DFT results

Task: estimate the optPBE-vdW result for monoclinic B5Ga3N6Sb2 (#6) (lattice fixed to that of Al3B5N6Sb2).
Answer: calculated band gap 0.00 eV

Q: What does r2SCAN+D3(BJ) give for orthorhombic Cu2GeO6Sn (#25) (under biaxial strain of -1% in the (001) plane)?
A: The longest distance from Sn to its first shell of neighbours is 1.982 Å and the strain normal to the (001) plane is 0.762 %.

Q: What does MACE-MPA-0 (machine-learned potential) give for rhombohedral copper cadmium hafnium oxide Cu3CdHfO6 (#160)?
A: The lowest optical phonon at the zone centre (negative if imaginary) is -80.37 cm⁻¹.

Q: What does DFT (PBEsol) give for rhombohedral Zr-Au-In compound Zr2AuIn3 (#166) (remark: doubtful)?
A: The refractive index at 589 nm is 3.485.

Q: What does PBEsol+DMFT give for tetragonal calcium iron carbide CaFe2C2 (#139)?
A: The largest lasting moment of a d shell in the paramagnet is 0.177 μB, the largest instantaneous moment of a d shell is 1.686 μB and the mass enhancement of the quasiparticles is 1.278.

Q: What does evGW0@r2SCAN give for tetragonal Ag2BaF2SrTe2 (#99)?
A: The calculated smallest direct gap is 2.645 eV.

Q: What does PET-OMat-S (machine-learned potential) give for trigonal Cd2Hg4S3Se3 (#156) (under biaxial strain of +2.4% in the (0001) plane)?
A: The energy relative to the unstrained cell is 8.032 meV/atom and the mean in-plane stress, positive in tension is 1.834 GPa.

Task: estimate the DFT-LDA result for trigonal P2Se3 (#164).
Answer: energy of formation 0.00 eV/atom

Q: What does DFT (PBEsol) give for tetragonal zinc copper oxide Zn7CuO8 (#123) (under biaxial strain of -2% in the (110) plane)?
A: The density of states within about 0.4 eV of the Fermi level is 0.129 states/eV per atom, the spin polarisation near the Fermi level is -10.57 %, the largest spin moment on one atom is 0.294 μB, the energy relative to the unstrained cell is 6.922 meV/atom and the mean in-plane stress, positive in tension is -5.814 GPa.

Task: estimate the B3PW91 result for cubic ordered CuI0.75Cl0.25 (#215) (under biaxial strain of -0.5% in the (001) plane) (remark: doubtful: differences from other cells or methods may come from unequal k-meshes, smearings or other settings).
Answer: calculated smallest direct gap 2.604 eV

Task: estimate the DFT (PBEsol) result for tetragonal LuO4Sb (#141) (remark: doubtful: two programs disagree under PBEsol).
Answer: calculated smallest direct gap 2.060 eV

Task: estimate the DFT (PBEsol) result for tetragonal magnesium zirconium fluoride MgZrF6 (#123) (P4/mmm chemical order, 33% hetero-pairs).
Answer: volume 16.8 Å³/atom